First-principles data

Ge(100) 2×1 with both atoms of every dimer bearing one Cl, etch step (*Ge)2(*GeCl)GeCl + F(g) → (*Ge)2GeClF + *GeCl• (F• breaking the Ge-Ge dimer bond), 1.28 nm² cell by HSE06-D3(BJ)//r²SCAN+rVV10 with a ωB97M-V cluster correction (remark: not checked against measurements) => reaction energy from the separated reactants to the product -2.97 eV
hydroxylated α-Al2O3(0001) surface with 15.3 bridging OH groups per nm², C atom (in C4H13AlN; bonded to 3 H and C) of the adsorbed product of the step O-H* + AlH3(NEtMe2) → O-AlH2(NEtMe2)* + H2, coverage 0.73 per nm² by r²SCAN+rVV10 (remark: the product may have lower forms) => bond distance R(C–H) 1.09 angstrom, r(C-C) 1.52 angstrom, height z (z = 0 at the top heavy atom of the adsorbate-free surface) 3.1 angstrom